Simulation summary

When LaNiBN (space group P4/nmm) (r2SCAN structure) is calculated with PBEsol, the ballistic conductance per area (across the (001) plane) is 0.465 ×10¹⁵ S/m², the ballistic conductance per area (across the (100) plane) is 0.689 ×10¹⁵ S/m², the ballistic conductance per area (across the (110) plane) is 0.698 ×10¹⁵ S/m², the ballistic conductance per area (across the (101) plane) is 0.652 ×10¹⁵ S/m² and the ballistic conductance per area (across the (111) plane) is 0.671 ×10¹⁵ S/m².

We ran PBEsol on Tl₂Ba (space group P6₃/mmc, hexagonal) (r2SCAN structure) and found that its ballistic conductance per area (across the (0001) plane) is 0.0906 ×10¹⁵ S/m², its ballistic conductance per area (across the (10-10) plane) is 0.103 ×10¹⁵ S/m², its ballistic conductance per area (across the (11-20) plane) is 0.103 ×10¹⁵ S/m² and its ballistic conductance per area (across the (10-11) plane) is 0.102 ×10¹⁵ S/m².

We ran LAK on GaHf (space group Pbcm, orthorhombic) (r2SCAN structure, axes c < b < a) and found that its ballistic conductance per area (across the (111) plane) is 0.295 ×10¹⁵ S/m².

We ran HSE06 on ZrTi2O (space group Cmmm) (r2SCAN structure, axes c < a < b) and found that its ballistic conductance per area (across the (001) plane) is 0.333 ×10¹⁵ S/m², its ballistic conductance per area (across the (100) plane) is 0.573 ×10¹⁵ S/m², its ballistic conductance per area (across the (010) plane) is 0.501 ×10¹⁵ S/m², its ballistic conductance per area (across the (110) plane) is 0.555 ×10¹⁵ S/m², its ballistic conductance per area (across the (101) plane) is 0.444 ×10¹⁵ S/m² and its ballistic conductance per area (across the (011) plane) is 0.373 ×10¹⁵ S/m².

When AlPdLi₂ (space group F4̄3m, cubic) is calculated with r2SCAN + SOC (remark: not checked against measurements), the ballistic conductance per area (across the (001) plane) is 0.931 ×10¹⁵ S/m², the ballistic conductance per area (across the (110) plane) is 0.883 ×10¹⁵ S/m², the ballistic conductance per area (across the (111) plane) is 0.903 ×10¹⁵ S/m² and the ballistic conductance per area (mean over all planes) is 0.904 ×10¹⁵ S/m².

When PbCuLa (space group P6₃/mmc, hexagonal) (r2SCAN structure) is calculated with PBEsol, the ballistic conductance per area (across the (0001) plane) is 0.105 ×10¹⁵ S/m², the ballistic conductance per area (across the (10-10) plane) is 0.164 ×10¹⁵ S/m², the ballistic conductance per area (across the (11-20) plane) is 0.169 ×10¹⁵ S/m² and the ballistic conductance per area (across the (10-11) plane) is 0.162 ×10¹⁵ S/m².

When SnAuCu (space group I4/mmm, tetragonal) (r2SCAN structure) is calculated with r2SCAN, the ballistic conductance per area (across the (001) plane) is 0.525 ×10¹⁵ S/m², the ballistic conductance per area (across the (100) plane) is 0.756 ×10¹⁵ S/m², the ballistic conductance per area (across the (110) plane) is 0.726 ×10¹⁵ S/m², the ballistic conductance per area (across the (101) plane) is 0.756 ×10¹⁵ S/m² and the ballistic conductance per area (across the (111) plane) is 0.728 ×10¹⁵ S/m².

We ran r2SCAN on TlHg₃ (space group Pm3̄m, cubic) (r2SCAN structure) and found that its ballistic conductance per area (across the (001) plane) is 0.519 ×10¹⁵ S/m², its ballistic conductance per area (across the (110) plane) is 0.523 ×10¹⁵ S/m² and its ballistic conductance per area (across the (111) plane) is 0.532 ×10¹⁵ S/m².

When LaPd (space group Cmcm) (r2SCAN structure, axes a < c < b) is calculated with LAK, the ballistic conductance per area (across the (111) plane) is 0.652 ×10¹⁵ S/m².

When Ta₅As₄ (space group I4/m, tetragonal) (r2SCAN structure) is calculated with r2SCAN, the ballistic conductance per area (across the (001) plane) is 0.325 ×10¹⁵ S/m², the ballistic conductance per area (across the (100) plane) is 0.201 ×10¹⁵ S/m², the ballistic conductance per area (across the (110) plane) is 0.197 ×10¹⁵ S/m², the ballistic conductance per area (across the (101) plane) is 0.314 ×10¹⁵ S/m² and the ballistic conductance per area (across the (111) plane) is 0.304 ×10¹⁵ S/m².

When Heusler AlHfPd₂ (space group Fm3̄m, cubic) is calculated with PBEsol (remark: not checked against measurements; the lattice has imaginary phonons at 295 K in one or more functionals), the ballistic conductance per area (across the (001) plane) is 0.608 ×10¹⁵ S/m², the ballistic conductance per area (across the (110) plane) is 0.688 ×10¹⁵ S/m², the ballistic conductance per area (across the (111) plane) is 0.742 ×10¹⁵ S/m² and the ballistic conductance per area (mean over all planes) is 0.689 ×10¹⁵ S/m².

We ran HSE06 on Tl₁₁Cd₂Cs₅ (space group Amm2, orthorhombic) (r2SCAN structure, axes a < c < b) and found that its ballistic conductance per area (across the (001) plane) is 0.0275 ×10¹⁵ S/m², its ballistic conductance per area (across the (100) plane) is 0.222 ×10¹⁵ S/m², its ballistic conductance per area (across the (010) plane) is 0.0398 ×10¹⁵ S/m², its ballistic conductance per area (across the (110) plane) is 0.212 ×10¹⁵ S/m², its ballistic conductance per area (across the (101) plane) is 0.205 ×10¹⁵ S/m² and its ballistic conductance per area (across the (011) plane) is 0.0331 ×10¹⁵ S/m².